Computed values

cubic yttria, Al_Y-O_i pair, charge +1, spin 1/2, on the Y site with 6 O at a mean 2.28 Å, about C1 symmetry, nucleus: Al with 5 O at 1.82 to 2.09 Å, part of the defect, 3.03 Å from the atom with the most spin by r2SCAN on HSE06 geometries (remark: this charge is never the stable one) → ²⁷Al CQ -6.57 MHz, spin density integrated over the atom's Voronoi cell -0.004 electrons
gaseous PH2(tBu), name: (tert-butyl)phosphine by binary-encounter-Bethe (BEB) theory on Hartree-Fock orbitals with an ωB97M-V threshold (remark: this method missed its lab check) → maximum total electron-impact ionization cross section 14.8 Å²
Mo3Al in Pm-3n, No. 223, Cr3Si-type structure, in shear on (001) along [110], other stresses relaxed by DFT-r2SCAN → length of the most stretched Mo–Al bond at 0% shear strain 2.765 Å, length of the most stretched Mo–Al bond at 1.4% shear strain 2.775 Å, length of the most stretched Mo–Al bond at 3.5% shear strain 2.790 Å, length of the most stretched Mo–Al bond at 7% shear strain 2.819 Å, length of the most stretched Mo–Al bond at 10.5% shear strain 2.853 Å, length of the most stretched Mo–Al bond at 14% shear strain 2.891 Å
In3AlAs4 in P-43m, No. 215, K_Al, an ordered alloy by r2SCAN+rVV10 → Q_Bader(K), q = +1 0.77 e, Q_Bader(K), q = 0 0.76 e, Q_Bader(K), q = -2 0.74 e
reaction Al(acac)I2* → Al(acac)I* + I* on Al-terminated Ni2Al3(10-11), acac: acetylacetonate by r2SCAN+rVV10//rev-vdW-DF2 (remark: the same calculation in rev-vdW-DF2 missed its lab check; no saddle, as the path falls straight to the products) → energy barrier of the proposed pathway from the adsorbed reactant 0.04 eV, peak energy of the proposed reaction pathway with respect to the gaseous reactant -3.06 eV
monoclinic zirconium dioxide, Sr_Zr-V_O pair, charge +1, spin 1/2, on the O site with 3 Zr at a mean 2.09 Å, about C1 symmetry, nucleus: Zr with 7 O at 2.03 to 2.26 Å, 2.17 Å from the atom with the most spin by PBEsol on HSE06 geometries (remark: this charge is never the stable one; the isotropic part is numerically unsure by about 3 MHz; the isotropic part lacks core polarization) → isotropic component of the ⁹¹Zr hyperfine tensor 0.38 MHz
Si(110), with one H on each top Si atom, after replacing 9.6 H per nm² by I, 1.25 nm² cell by RPBE//r2SCAN+rVV10 (remark: a rebuilt layer, which a real surface needn't reach; r2SCAN+rVV10 missed its lab check on level shifts) → ΔV_vac relative to the unmodified surface, referenced to the bulk-like potential in the slab interior 0.49 eV
hydroxylated α-Al2O3(0001), with 15.3 bridging OH per nm², band of the bend of OH bonded to two Al (mixed with the bend of OH bonded to two Al and Hf; the 2nd highest in wavenumber of 3 such; 5 modes per cell) at the reacting site before the step O-H* + (O)2HfCl2* → (O)3HfCl* + HCl (earlier: HfCl4 binds at O-H and loses Cl as HCl, then the grafted group loses Cl as HCl to another O-H), 1.4 nm² cell by r2SCAN+rVV10 → contribution of the assigned motion to the band 62 %
Zn4SeS3 in P-43m, No. 215, As_i, an ordered alloy by r2SCAN with HSE06 band edges (remark: a lower state may be missing; the guest may have taken a host atom's site; an unsure finite-size correction; the host's gap may be too narrow) → ε(1+/3+) − Ev 0.58 eV, Ec − ε(1+/3+) 2.46 eV
amorphous In-Ga-Zn oxide (In:Ga:Zn = 10:1:1), In atom (bonded to 6 O; 3.75 Å from the defect) at an O vacancy holding one H (charge +1; as H on metal; the missing O was bonded to 2 Ga and 1 Zn; nearest metals Ga at 1.8 Å, Zn at 1.9 Å, Ga at 2.8 Å, Ga at 3.2 Å and In at 3.5 Å) by LAK on r2SCAN geometries (remark: such values missed their lab check, which had only other elements; a learned potential made the glass; the sign means little, as η is near 1) → nuclear quadrupole interaction constant C_Q(¹¹⁵In) -98 MHz
tantalum hemicarbide (Ta2C) in P-3m1, No. 164, dissolved Cd, rich limits set by the pure elements or spontaneous vacancies, ignoring other compounds by optB86b-vdW on r2SCAN geometries (remark: not checked against measurements) → equilibrium Ea for interstitial diffusion from the ground-state site, Ta-rich 7.87 eV, equilibrium Ea for interstitial diffusion from the ground-state site, C-rich 8.87 eV
gas-phase dissociation PtMe2(PMe3) → PtMe2 + PMe3 by ωB97M-V//ωB97X-D3(BJ) (remark: not checked against measurements) → bond dissociation energy at 0 K 1.75 eV